Calculated properties

RuAl (Pm-3m), on the lattice of RuSi by optB88-vdW → density of states within about 0.2 eV of the Fermi energy 0.752 states/eV per atom, average v_F 5.800 10⁵ m/s
Ti₂ZrC₃ (I4/mmm, tetragonal) by LDA → density of states within about 0.2 eV of the Fermi energy 0.140 states/eV per atom